According to DFT-PBEsol, anti-site disordering in Mo5Si3 (pentamolybdenum trisilicide) (I4/mcm) (long-range order parameter 0.76, where 1 is ordered and 0 random) has a typical nearest-neighbor distance d(Si–Si) of 2.49 Å, a typical nearest-neighbor distance from Si to Mo of 2.51 Å and a typical nearest-neighbor distance d(Mo–Mo) of 2.63 Å.